| Compound | Space group | Method | Maximum TSM electromechanical coupling k² [%] | Maximum e_31,f of a clamped film [C m⁻²] | (e_31,f²/ε)_max [GPa] |
|---|---|---|---|---|---|
| Zn2TeSe | P3m1 | r2SCAN+rVV10 and r2SCAN | 0.7 | 0.19 | 0.4 |
| Y3CuGeSe7 | P63 | DFT (r2SCAN) | 25.2 | 1.57 | 12.6 |